Simulation summary

- Ti2Ru3Ni2Al3 (P4mm), Pt substituting for Ni (next to 4 Al, 4 Ni, 2 Ru and 4 Ti), 1 in 8: HSE06 DOS within ~0.4 eV of EF 0.206 states/eV per atom
- tetra-auricupride (AuCu): PBEsol DOS within ~0.4 eV of EF 0.280 states/eV per atom
- ordered Sc₀.₂₅In₀.₂₅Al₀.₅N (C2/m): r2SCAN computed Eg 2.39 eV
- FrLiPo (P4/nmm): HSE06 length of lattice vector a 5.212 Å, cell parameter along the c axis 8.654 Å, theoretical density 6.200 g cm⁻³, average nearest-neighbor distance ⟨dNN⟩ 3.299 Å, minimum interatomic distance 2.995 Å
- SrCa5Zn6 (Cmmm): HSE12 DOS within ~0.4 eV of EF 0.515 states/eV per atom
- SrAl₂TiO₆ (C2/c): TM (remark: doubtful: it includes the strain energy of another functional's geometry) formation energy from the elements -3.06 eV per atom
- La₆Rh₁₀Pt₂Ga₃As₉ (C2), dopant pair: middle: HSE06 DOS within ~0.4 eV of EF 0.417 states/eV per atom
- BaFe₂Al₉ (P6/mmm): LDA DOS within ~0.4 eV of EF 0.590 states/eV per atom
- K₂NiF₆ (Fm3̄m), (110)-oriented surface, slab thickness = 11.4 Å: PBEsol+U conduction band minimum below the vacuum level 6.34 eV
- Nb₄Pd₇Pt₅ (Cm): PET-OMat-S (machine-learned potential) polycrystalline transverse sound velocity 2.537 km/s, θD from elastic constants 337.3 K
- Sc8Te (P-62m), neutral Sc vacancy (13-fold site), 27-atom cell: r2SCAN average outward displacement of the defect's nearest neighbors -0.003 Å, greatest distance moved by any host atom 0.197 Å
- ordered CdSe₀.₅S₀.₅ (Cmmm): PBEsol incompressibility 52 GPa
- TiV₃In₂ (Amm2): HSE06 DOS within ~0.4 eV of EF 0.621 states/eV per atom, Voigt–Reuss–Hill shear modulus 73.00 GPa, polycrystalline Young's modulus (Hill) 186.1 GPa, E_mix (ref. V₂In and Ti₂In, both I4/mmm) 67.11 meV per atom, Hill-averaged Poisson ratio 0.275, polycrystalline longitudinal sound velocity 5.674 km/s
- Y₄GaTeSe₂ (P2/m), neutral Ga-on-Se antisite defect (site 2 of 2), simulation box of 32 atoms: r2SCAN average outward displacement of the defect's nearest neighbors -0.072 Å, greatest distance moved by any host atom 0.095 Å
- cubic double perovskite Ba₂YNbO₆, (110)-oriented surface, slab thickness = 8.9 Å: r2SCAN VBM depth below vacuum 5.50 eV
- FeSi-type PdAl, Pd-site Cu, 1 in every 16 substituted: r2SCAN DOS within ~0.4 eV of EF 0.213 states/eV per atom